the reaction H2* → 2 H* on Si-terminated NiSi2(111); optB88-vdW//rev-vdW-DF2 (remark: the same calculation in rev-vdW-DF2 missed its lab check); intrinsic activation energy of the surface step, from the adsorbed reactant: 0.83 eV; E_TS relative to the gas-phase reactant: 0.76 eV
reaction Ni(Cp)* → Ni(cyclo[CCHCHCHCH])* + H* on Ni/Si-terminated NiSi(010) (axes b < a < c); r2SCAN+rVV10//rev-vdW-DF2 (remark: the same calculation in rev-vdW-DF2 missed its lab check); intrinsic activation energy of the surface step, from the adsorbed reactant: 1.43 eV
reaction RuO(PhEt)* → RuO* + PhEt* on Ru(10-15), PhEt: ethylbenzene; RPBE//rev-vdW-DF2 (remark: the barrier may be too low, as DFT didn't follow the whole path); intrinsic activation energy of the surface step, from the adsorbed reactant: 0.31 eV
decomposition of adsorbed Rh(CH2CHCH2)2 to adsorbed Rh(CH2CHCH2) and adsorbed CH2CHCH2 on the Rh(111) surface; RPBE//rev-vdW-DF2; intrinsic activation energy of the surface step, from the adsorbed reactant: 0.25 eV
the reaction MoO2Cl2* → MoOCl2* + O* on Si-terminated tetragonal MoSi2(112) precovered with 7.3 O per nm², 1.24 nm² cell; RPBE//rev-vdW-DF2 (remark: the surface itself rearranges; an adsorbed state may be short-lived; it may split as it lands; the layer has a lower arrangement that the search missed; may include a further rebuilding of the surface; only an estimate, as no saddle converged); intrinsic activation energy of the surface step, from the adsorbed reactant: 0.25 eV
CH2C(a) → CHC(a) + H(a) on the Cu(111) facet; rev-vdW-DF2 (remark: this method missed its lab check); intrinsic activation energy of the surface step, from the adsorbed reactant: 1.18 eV
reaction Rh(acac)2* → Rh(acac)* + acac* on Al/Rh-terminated RhAl(110), acac: acetylacetonate; r2SCAN+rVV10//rev-vdW-DF2 (remark: the same calculation in rev-vdW-DF2 missed its lab check; the barrier may be far too high, as the path may not begin at the reactant's lowest pose); intrinsic activation energy of the surface step, from the adsorbed reactant: 1.25 eV
Mo(NH3)F3* → Mo(NH2)(HF)F2* on the Mo/N-terminated β-Mo2N(001) surface; rev-vdW-DF2 (remark: this method missed its lab check); intrinsic activation energy of the surface step, from the adsorbed reactant: 1.08 eV